Calculated properties

Task: estimate the DD-r2SCAN result for the arsenic-chlorine pair (As_Si–Cl_C) in 4H-silicon carbide in P6₃mc (ground-state structure at each charge state q) (remark: not checked against measurements).
Answer: relaxation volume (charge +1, Fermi level at the valence band top) 15.8 Å³, relaxation volume (charge +1, Fermi level at the conduction band bottom) 16.3 Å³, slope of the formation energy with tensile biaxial strain in the (001) plane (charge +1, Fermi level at the valence band top) -424 meV/%, slope of the formation energy with tensile strain under uniaxial stress along [100] (charge +1, Fermi level at the valence band top, minimum over orientations) -177 meV/% and slope of the formation energy with tensile strain under uniaxial stress along [100] (charge +1, Fermi level at the valence band top, maximum over orientations) -152 meV/%

Q: What does r2SCAN+rVV10//rev-vdW-DF2 give for the reaction SiH2OC(CF3)(CHC(CF3)(O))* → hfac* + SiH2* on Ir(100) (hfac: hexafluoroacetylacetonate) (remark: not checked against measurements)?
A: The reaction energy (each species adsorbed separately) is -0.18 eV.

Q: What does HSE give for tetragonal (P42/nmc) Hf0.5Zr0.5O2 with La on 6.25% of the cation sites and H on 3.12% of the anion sites (stress-free, one quasi-random Hf15Zr15La2O62H2 cell) (remark: not checked against measurements; the tetragonal cell is distorted, and is tetragonal only on average)?
A: The computed band gap (counting any defect levels) is 5.50 eV.

Task: estimate the r²SCAN result for F-doped amorphous Ga-Zn-O (one F_O, Ga:Zn = 2:1) (mean across sites) (remark: a learned potential made the glass; not checked against measurements; a lower hop is often missed; one hop doesn't show how mobile it is).
Answer: lowest single-hop barrier (charge +1, F moves to another place) 1.53 eV

Q: What does r2SCAN+rVV10 with HSE06 band edges give for interstitial Ar in Al2SbAs in P-4m2 (an ordered alloy) (remark: the carriers may be the host's own; a charge may not be stable; a lower state may be missing; a further charge may be stable)?
A: The highest stable charge is 2 e and the lowest stable charge is 0.00 e.

Q: What does ωB97X-D3(BJ) give for the CuI + SiCl₄ → CuCl + SiCl₃I TS (ligand exchange, gas phase) (singlet PES)?
A: The magnitude of the imaginary frequency is 75 cm-1, the Cu-Si distance (additional bond between the two reactants) is 2.31 Å, the Cu-Si Mayer bond order (additional bond between the two reactants) is 0.58 and the total Hirshfeld charge on the first reactant's atoms is 0.17 e.

Q: What does r2SCAN+rVV10 on rescaled r2SCAN geometries give for C bound to the N vacancy in orthorhombic MoN (molybdenum mononitride) in Pnma (remark: not checked against measurements)?
A: The log10 of the vacancies per host atom needed to trap half of the C (100 °C) is -61.9, the log10 of the vacancies per host atom needed to trap half of the C (400 °C) is -34.2 and the log10 of the vacancies per host atom needed to trap half of the C (800 °C) is -21.3.

Task: estimate the rev-vdW-DF2//r2SCAN+rVV10 result for BCl₃ on hydroxylated α-Al₂O₃(11̄02) (4.1 terminal OH, 4.1 bridging OH per nm²) (coverage 0.82 × 10¹⁴ cm⁻², molecular state) (remark: not checked against measurements).
Answer: adsorption energy (negative if bound) -1.61 eV